DFT results

Within r2SCAN with HSE06 band edges, Ta₂Se in contact with InP (110) (remark: this method failed its lab check) is found to have an n-type barrier height of 0.23 eV and a p-type barrier height of 1.10 eV. Within r2SCAN+rVV10, the Pt₂Si (101) (I4/mmm)/ZrSe₃ (001) (P2₁/m) interface is found to have a shortest interatomic distance across the interface of 2.59 Å and an interfacial dipole of -0.08 eV. Within r2SCAN+rVV10, P63/mmc Zr2InN(0001) on Fm-3m CeO2(111) is found to have a shortest interatomic distance across the interface of 2.03 Å and an interfacial dipole of 0.16 eV. Within r2SCAN+rVV10, the Os (0001) (P6₃/mmc)/HfS₂ (0001) (P3̄m1) interface (remark: this method failed a lab check: work of separation) is found to have a work of separation of 1.24 J/m².